Calculated properties

C3 Ge1 Si3 Sn1 (space group Cm); SevenNet-0 (machine-learned potential); formation energy from the elements 0.2 eV per atom
tantalum titanium boride (TaTiB4) (space group Pmmm), (1,1) superlattice; AM05+SOC (remark: doubtful: it includes the strain energy of another functional's geometry); formation energy from the elements -1.0 eV per atom
TiNbAl intermetallic (space group P63/mmc); r²SCAN+SOC; formation energy from the elements -0.4 eV per atom
strontium palladium arsenide (SrPd2As2) (space group I4/mmm); OFR2; formation energy from the elements -0.8 eV per atom
ordered Ga0.25Al0.75As (space group P2/m); HSE; formation energy from the elements -0.2 eV per atom
ordered Ge0.5Si0.5C (space group R3m); r²SCAN; formation energy from the elements 0.0 eV per atom
titanium telluride (Ti3Te4) (space group R-3m); rVV10; formation energy from the elements -0.4 eV per atom
cadmium aluminum boride (CdAlB4) (space group Immm); GGA-PBEsol; formation energy from the elements 0.3 eV per atom